According to DFT (r2SCAN), an interstitial Al atom (Al_i) in bixbyite yttrium oxide (in the lowest-energy configuration along its migration path) (remark: a rival form or path lies close; not checked against measurements) has a relaxation volume of the defect with charge +1, electron chemical potential at the VBM of 9.3 Å^3 and a relaxation volume of the defect with charge +1, electron chemical potential at the CBM of 13.7 Å^3.

According to r2SCAN with semicore states, a Ga atom (bonded to 5 O at 1.85 to 2.12 Å) in amorphous In-Ga oxide (In:Ga = 2:1) (defect-free, quenched sample 8) (remark: such values missed their lab check; a learned potential made the glass) has a ⁷¹Ga quadrupolar coupling constant C_Q of -7.1 MHz.

According to DFT-PBEsol, Be+Hf co-substituted rocksalt GaN (cation-site fractions: 16.7% Be, 16.7% Hf) (fully relaxed, single Ga32Be8Hf8N48 SQS) (remark: the same calculation in r2SCAN+rVV10 missed its lab check) has a total energy relative to the wurtzite structure of 525.2 meV per formula unit.

According to ωB97M-V/SMD//B3LYP-D4, the aqueous oxidation of the In-P bond of In(OH)2(H2O)-PH2 (a cluster model of InP) by H2O2 (1 further explicit water, etchant at 1 mol/L, multistep oxidation) (remark: this method missed its lab check; probably too high, as this functional overestimates saddles with a long O-O bond; includes the metal's uptake of water; the metal may hold too few waters) has a Gibbs energy of the first transition state relative to the separated reactants (P-O forms, O-O breaks and H transfer, 25 °C) of 121.9 kJ/mol.